DFT-r2SCAN predicts that monoclinic RbAs₂F₇ [C2/c] has a crystallographic density D_x of 3.66 g/cm^3, an energy relative to competing phases of 32 meV per atom and a crystal binding energy relative to isolated atoms of 3.69 eV/atom.
r²SCAN+rVV10 predicts that CsRuO3F3 [R3] has a crystallographic density D_x of 4.28 g/cm^3, an energy relative to competing phases of 135 meV per atom and a crystal binding energy relative to isolated atoms of 3.94 eV/atom.
r²SCAN+U predicts that orthorhombic MnV₂O₅ [Cmcm] has a crystallographic density D_x of 3.73 g/cm^3 and an energy relative to competing phases of 15 meV per atom.
r²SCAN+U gives monoclinic NiFe₄O₈ [C2/m] a crystallographic density D_x of 4.88 g/cm^3 and a density of states at the Fermi level of 0.207 per eV per atom.
DFT-r2SCAN predicts that hexagonal Sc₂(SO₃)₃ [P6₃/m] has a crystallographic density D_x of 2.56 g/cm^3, an energy relative to competing phases of 107 meV per atom and a crystal binding energy relative to isolated atoms of 5.21 eV/atom.
When CrF2 (monoclinic, P21/c) is measured, the density is 3.79 g/cm³. r²SCAN+U+rVV10 gives CrF2 [Pbca] a crystallographic density D_x of 4.13 g/cm^3 and an energy relative to competing phases of 18 meV per atom.
DFT-r2SCAN predicts that monoclinic TlAg₃O₃ [P2₁/c] has a crystallographic density D_x of 8.95 g/cm^3, an energy relative to competing phases of 52 meV per atom, a crystal binding energy relative to isolated atoms of 3.07 eV/atom and a density of states at the Fermi level of 0.06 per eV per atom.
r²SCAN+U predicts that cubic K₂WReO₆ [Fm3̄m] has a crystallographic density D_x of 7.52 g/cm^3, an energy relative to competing phases of 39 meV per atom and a density of states at the Fermi level of 0.09 per eV per atom.
DFT-r2SCAN predicts that tetragonal SrZn₂ [P4₂/mmc] has a crystallographic density D_x of 4.80 g/cm^3, an energy relative to competing phases of -17 meV per atom, a crystal binding energy relative to isolated atoms of 1.83 eV/atom and a density of states at the Fermi level of 0.64 per eV per atom.
DFT-r2SCAN gives tetragonal ZrNi₄Al₈ [I4/mmm] a crystallographic density D_x of 5.04 g/cm^3, an energy relative to competing phases of 24 meV per atom, a crystal binding energy relative to isolated atoms of 4.69 eV/atom and a density of states at the Fermi level of 0.46 per eV per atom.
DFT-PBE gives orthorhombic K₂SrSn₄ [Cmcm] a crystallographic density D_x of 3.31 g/cm^3, an energy relative to competing phases of 123 meV per atom and a crystal binding energy relative to isolated atoms of 2.57 eV/atom.
DFT-r2SCAN gives hexagonal Li₂CrNbO₄ [P6₃/mmc] a crystallographic density D_x of 5.08 g/cm^3 and a crystal binding energy relative to isolated atoms of 5.57 eV/atom.